Computed values

Al5CuNi2 (space group R3m), (11-20) surface, 4.2 Å thick layer
functional: r2SCAN+rVV10
electron work function: 4.46 eV